Simulation summary

When Ir1 Pd1 Si2 in Pmn2_1 ((001) biaxial strain, ε = +1.5%) is calculated with PET-MAD-S 1.6 (machine-learned potential), the elastic strain energy is 5.960 meV atom⁻¹ and the mean biaxial stress (tension positive) is 4.319 GPa.